With r²SCAN+rVV10, we obtain for SnMo₂Se₅ [P2₁/c, No. 14] a theoretical least direct gap of 0.91 eV.
Calculations on MnFe₅Ge₂ [I4/mmm, No. 139] with DFT-r2SCAN yield a net moment of 1.86 μB/atom.
With DFT-r2SCAN, we obtain for CaSc₅Mn₃ [P2/m, No. 10] a largest atomic moment of 3.33 μB, a magnetisation of 0.08 T and a size of the spin polarisation at Fermi level of 15 %.
Calculations on Bi₂PtO₆ [P2₁2₁2₁, No. 19] with r²SCAN+rVV10 yield a volume of 13.8 Å³/atom.